[r2SCAN and r2SCAN+rVV10] Be2MgTe3 (space group Cc): n for E ∥ (θ = 38° from z, φ = 180° from x) = 2.502, n for E ∥ (θ = 52° from z, φ = 0° from x) = 2.512
[DFT (r2SCAN)] Sr2Al2SiO7 (space group P21): n for E ∥ (θ = 53° from z, φ = 180° from x) = 1.674, refractive index for light polarized along the b axis = 1.675, n for E ∥ (θ = 37° from z, φ = 0° from x) = 1.676
[DFT (r2SCAN)] 14H-SiC: refractive index n⊥ for polarisation normal to c = 2.562, refractive index nc (E ∥ c) = 2.596 [experiment: SiC (moissanite, P63mc): refractive index 2.654 (single crystal, at 755 nm, along c); SiC (phase not stated): refractive index 2.68 (at 496 nm, in the basal plane)]
[DFT (r2SCAN)] Ca3BaSi10O6N12 (space group P1): n for E ∥ (θ = 80° from z, φ = −149° from x) = 1.941